When Cs2BiSb2 (Fmmm) is calculated with r²SCAN+rVV10, the number of electrons in occupied 5s states per Sb atom is 1.7, the mean energy of the filled antimony 5s states measured from the valence band edge is -8.99 eV, the number of electrons in occupied 5p states per Sb atom is 3.7 and the mean energy of the filled antimony 5p states measured from the valence band edge is -2.22 eV.
When Mg₆CoO₈ (Fm3̄m) is calculated with r²SCAN+U, the number of electrons in occupied 3d states per Co atom is 6.9, the mean energy of the filled cobalt 3d states measured from the valence band edge is -3.03 eV, the number of electrons in occupied 2p states per O atom is 5.4 and the mean energy of the filled oxygen 2p states measured from the valence band edge is -1.99 eV.
We ran DFT-r2SCAN on Cs₂NaSbF₆ (R3̄m) and found that its number of electrons in occupied 5p states per Cs atom is 5.9, its mean energy of the filled cesium 5p states measured from the valence band edge is -7.23 eV, its number of electrons in occupied 5s states per Sb atom is 1.8, its mean energy of the filled antimony 5s states measured from the valence band edge is -5.63 eV, its number of electrons in occupied 5p states per Sb atom is 1.1 and its mean energy of the filled antimony 5p states measured from the valence band edge is -5.17 eV.
When KV(SO4)2 (R-3) is calculated with r²SCAN+U, the number of electrons in occupied 3p states per K atom is 6.0, the mean energy of the filled potassium 3p states measured from the valence band edge is -12.05 eV, the number of electrons in occupied 3d states per V atom is 3.0, the mean energy of the filled vanadium 3d states measured from the valence band edge is -2.14 eV, the number of electrons in occupied 3p states per S atom is 1.2 and the mean energy of the filled sulfur 3p states measured from the valence band edge is -7.45 eV.
We ran DFT-r2SCAN on ZnInSn₂ (P4/mmm) and found that its number of electrons in occupied 5s states per Sn atom is 1.7, its occupied Sn 5s band center relative to the Fermi level is -6.68 eV, its number of electrons in occupied 5p states per Sn atom is 2.6 and its occupied Sn 5p band center relative to the Fermi level is -3.31 eV.
We ran r²SCAN+U on MnCr₃(PO₄)₆ (P1) and found that its number of electrons in occupied 2p states per O atom is 4.9 and its mean energy of the filled oxygen 2p states measured from the valence band edge is -3.26 eV.
We ran DFT-r2SCAN on Ba₂Pd₂Al (Fdd2) and found that its number of electrons in occupied 5p states per Ba atom is 6.0, its occupied Ba 5p band center relative to the Fermi level is -13.95 eV, its number of electrons in occupied 4d states per Pd atom is 9.6, its occupied Pd 4d band center relative to the Fermi level is -2.91 eV, its number of electrons in occupied 3p states per Al atom is 2.6 and its occupied Al 3p band center relative to the Fermi level is -1.86 eV.
We ran DFT-r2SCAN on Pr₂Ru₃Ge₅ (Ibam) and found that its number of electrons in occupied 4p states per Ge atom is 2.6 and its occupied Ge 4p band center relative to the Fermi level is -3.43 eV.
When La₈Sb₃Te₄S (R3̄m) is calculated with r²SCAN+rVV10, the number of electrons in occupied 5d states per La atom is 2.1, the number of electrons in occupied 4f states per La atom is 0.2, the occupied La 4f band center relative to the Fermi level is -2.04 eV, the number of electrons in occupied 5s states per Sb atom is 1.5, the occupied Sb 5s band center relative to the Fermi level is -9.31 eV and the number of electrons in occupied 5p states per Sb atom is 3.7.
We ran DFT-r2SCAN on Ru2ZrGa (P4/mmm) and found that its number of electrons in occupied 4d states per Ru atom is 7.4, its occupied Ru 4d band center relative to the Fermi level is -2.08 eV, its number of electrons in occupied 4d states per Zr atom is 2.8, its occupied Zr 4d band center relative to the Fermi level is -2.54 eV, its number of electrons in occupied 4s states per Ga atom is 1.1 and its occupied Ga 4s band center relative to the Fermi level is -7.13 eV.
When SrGdAl₃O₇ (Cmm2) is calculated with DFT-r2SCAN, the number of electrons in occupied 5d states per Gd atom is 1.1, the mean energy of the filled gadolinium 5d states measured from the valence band edge is -2.15 eV, the number of electrons in occupied 4f states per Gd atom is 7.1, the mean energy of the filled gadolinium 4f states measured from the valence band edge is -2.27 eV, the number of electrons in occupied 3p states per Al atom is 0.7 and the mean energy of the filled aluminum 3p states measured from the valence band edge is -2.86 eV.
When Rb₃Pr₂PmS₆ (C2/m) is calculated with r²SCAN+rVV10, the number of electrons in occupied 4p states per Rb atom is 6.0, the mean energy of the filled rubidium 4p states measured from the valence band edge is -9.91 eV, the number of electrons in occupied 5d states per Pr atom is 1.8, the number of electrons in occupied 5d states per Pm atom is 1.8, the number of electrons in occupied 3p states per S atom is 4.9 and the mean energy of the filled sulfur 3p states measured from the valence band edge is -1.19 eV.
We ran r²SCAN+rVV10 on C9H6O7Sr (P-1) and found that its number of electrons in occupied 1s states per H atom is 0.5, its mean energy of the filled hydrogen 1s states measured from the valence band edge is -6.12 eV, its number of electrons in occupied 2p states per C atom is 2.5, its mean energy of the filled carbon 2p states measured from the valence band edge is -4.77 eV, its number of electrons in occupied 2p states per O atom is 4.8 and its mean energy of the filled oxygen 2p states measured from the valence band edge is -3.17 eV.
When TbRh2Ge2 (I4/mmm) is calculated with DFT-r2SCAN, the number of electrons in occupied 5d states per Tb atom is 2.1, the occupied Tb 5d band center relative to the Fermi level is -2.90 eV, the number of electrons in occupied 4d states per Rh atom is 8.3, the occupied Rh 4d band center relative to the Fermi level is -3.16 eV, the number of electrons in occupied 4s states per Ge atom is 1.3 and the occupied Ge 4s band center relative to the Fermi level is -9.73 eV.
When La₉In₅S₂₁ (R3) is calculated with DFT-r2SCAN, the number of electrons in occupied 5d states per La atom is 1.7, the number of electrons in occupied 4f states per La atom is 0.2, the mean energy of the filled lanthanum 4f states measured from the valence band edge is -1.34 eV, the number of electrons in occupied 5s states per In atom is 0.9, the mean energy of the filled indium 5s states measured from the valence band edge is -6.25 eV and the number of electrons in occupied 5p states per In atom is 1.6.
We ran r²SCAN+rVV10 on K₃BiPu₃Se₈ (R3̄m) and found that its number of electrons in occupied 5f states per Pu atom is 5.2, its occupied Pu 5f band center relative to the Fermi level is -1.03 eV, its number of electrons in occupied 4p states per Se atom is 4.6 and its occupied Se 4p band center relative to the Fermi level is -2.28 eV.
When Sr₂SnN (Cmcm) is calculated with r²SCAN+rVV10, the number of electrons in occupied 5s states per Sn atom is 1.7, the occupied Sn 5s band center relative to the Fermi level is -7.09 eV, the number of electrons in occupied 5p states per Sn atom is 3.0, the occupied Sn 5p band center relative to the Fermi level is -1.99 eV, the number of electrons in occupied 2p states per N atom is 4.8 and the occupied N 2p band center relative to the Fermi level is -1.04 eV.
When YAu₆In (C2/m) is calculated with DFT-r2SCAN, the number of electrons in occupied 4d states per Y atom is 2.3, the occupied Y 4d band center relative to the Fermi level is -3.31 eV, the number of electrons in occupied 5d states per Au atom is 9.7, the occupied Au 5d band center relative to the Fermi level is -4.63 eV, the number of electrons in occupied 5s states per In atom is 1.4 and the occupied In 5s band center relative to the Fermi level is -5.98 eV.
When Tl3CaNi2F9 (P-3m1) is calculated with r²SCAN+U, the number of electrons in occupied 6s states per Tl atom is 1.9, the mean energy of the filled thallium 6s states measured from the valence band edge is -2.02 eV, the number of electrons in occupied 6p states per Tl atom is 0.5, the mean energy of the filled thallium 6p states measured from the valence band edge is -3.23 eV, the number of electrons in occupied 3d states per Ni atom is 8.1 and the mean energy of the filled nickel 3d states measured from the valence band edge is -2.05 eV.
We ran DFT-r2SCAN on IrCuZn₂ (I4/mmm) and found that its number of electrons in occupied 5d states per Ir atom is 8.6, its occupied Ir 5d band center relative to the Fermi level is -2.51 eV, its number of electrons in occupied 3d states per Cu atom is 9.8, its occupied Cu 3d band center relative to the Fermi level is -3.23 eV, its number of electrons in occupied 3d states per Zn atom is 10 and its occupied Zn 3d band center relative to the Fermi level is -7.43 eV.
We ran DFT-r2SCAN on SrMgPdGa (R3m) and found that its number of electrons in occupied 4d states per Pd atom is 9.6, its occupied Pd 4d band center relative to the Fermi level is -3.06 eV, its number of electrons in occupied 4s states per Ga atom is 1.6, its occupied Ga 4s band center relative to the Fermi level is -6.17 eV, its number of electrons in occupied 4p states per Ga atom is 3.1 and its occupied Ga 4p band center relative to the Fermi level is -1.92 eV.
When Pd2CrTe6 (C2/m) is calculated with r²SCAN+rVV10, the number of electrons in occupied 5p states per Te atom is 4.2 and the occupied Te 5p band center relative to the Fermi level is -2.90 eV.
We ran r²SCAN+rVV10 on C10H18AgN3O6 (P-1) and found that its number of electrons in occupied 4d states per Ag atom is 9.8, its mean energy of the filled silver 4d states measured from the valence band edge is -2.07 eV, its number of electrons in occupied 2p states per C atom is 2.7, its mean energy of the filled carbon 2p states measured from the valence band edge is -5.36 eV, its number of electrons in occupied 2p states per O atom is 4.7 and its mean energy of the filled oxygen 2p states measured from the valence band edge is -4.26 eV.
We ran DFT-r2SCAN on Ce3Si2S8Br (C2/c) and found that its number of electrons in occupied 5d states per Ce atom is 1.6, its number of electrons in occupied 4f states per Ce atom is 1.2, its mean energy of the filled cerium 4f states measured from the valence band edge is -0.20 eV, its number of electrons in occupied 3p states per Si atom is 2.1, its number of electrons in occupied 3p states per S atom is 4.6 and its mean energy of the filled sulfur 3p states measured from the valence band edge is -3.11 eV.
When Y2ON (C2/c) is calculated with DFT-r2SCAN, the number of electrons in occupied 4d states per Y atom is 1.6, the occupied Y 4d band center relative to the Fermi level is -4.04 eV, the number of electrons in occupied 2p states per O atom is 4.9, the occupied O 2p band center relative to the Fermi level is -6.38 eV, the number of electrons in occupied 2p states per N atom is 4.1 and the occupied N 2p band center relative to the Fermi level is -4.20 eV.
When C₅H₇CdCl₂N₃O₃ (P1̄) is calculated with r²SCAN+rVV10, the number of electrons in occupied 4d states per Cd atom is 10, the mean energy of the filled cadmium 4d states measured from the valence band edge is -6.56 eV, the number of electrons in occupied 2p states per C atom is 2.2, the mean energy of the filled carbon 2p states measured from the valence band edge is -5.62 eV, the number of electrons in occupied 2p states per O atom is 4.8 and the mean energy of the filled oxygen 2p states measured from the valence band edge is -3.43 eV.
We ran DFT-r2SCAN on TiCuGeSi (P4/nmm) and found that its number of electrons in occupied 4p states per Ge atom is 3.1, its occupied Ge 4p band center relative to the Fermi level is -3.42 eV, its number of electrons in occupied 3p states per Si atom is 2.8 and its occupied Si 3p band center relative to the Fermi level is -3.91 eV.
We ran DFT-r2SCAN on NbPt₉Ga₂ (P4/mmm) and found that its number of electrons in occupied 4d states per Nb atom is 4.0, its occupied Nb 4d band center relative to the Fermi level is -4.12 eV, its number of electrons in occupied 5d states per Pt atom is 8.9, its occupied Pt 5d band center relative to the Fermi level is -3.70 eV, its number of electrons in occupied 4s states per Ga atom is 1.3 and its occupied Ga 4s band center relative to the Fermi level is -7.06 eV.
We ran DFT-r2SCAN on Ca₃La₂N₄ (C2/m) and found that its number of electrons in occupied 5d states per La atom is 2.0, its mean energy of the filled lanthanum 5d states measured from the valence band edge is -2.40 eV, its number of electrons in occupied 4f states per La atom is 0.2, its mean energy of the filled lanthanum 4f states measured from the valence band edge is -1.27 eV, its number of electrons in occupied 2p states per N atom is 4.3 and its mean energy of the filled nitrogen 2p states measured from the valence band edge is -1.20 eV.
We ran DFT-r2SCAN on TaMnPd₁₄ (P4/mmm) and found that its number of electrons in occupied 5d states per Ta atom is 3.5, its occupied Ta 5d band center relative to the Fermi level is -3.53 eV, its number of electrons in occupied 3d states per Mn atom is 5.4, its occupied Mn 3d band center relative to the Fermi level is -2.98 eV, its number of electrons in occupied 4d states per Pd atom is 9.3 and its occupied Pd 4d band center relative to the Fermi level is -2.71 eV.
We ran DFT-r2SCAN on ZrAgZnSn (Pmmm) and found that its number of electrons in occupied 4d states per Zr atom is 3.5, its occupied Zr 4d band center relative to the Fermi level is -2.08 eV, its number of electrons in occupied 4d states per Ag atom is 9.8, its occupied Ag 4d band center relative to the Fermi level is -5.20 eV, its number of electrons in occupied 3d states per Zn atom is 10 and its occupied Zn 3d band center relative to the Fermi level is -7.47 eV.
When MgMnSn (Pnma) is calculated with DFT-r2SCAN, the number of electrons in occupied 3d states per Mn atom is 5.6, the occupied Mn 3d band center relative to the Fermi level is -3.34 eV, the number of electrons in occupied 5s states per Sn atom is 1.6, the occupied Sn 5s band center relative to the Fermi level is -7.75 eV, the number of electrons in occupied 5p states per Sn atom is 4.0 and the occupied Sn 5p band center relative to the Fermi level is -2.60 eV.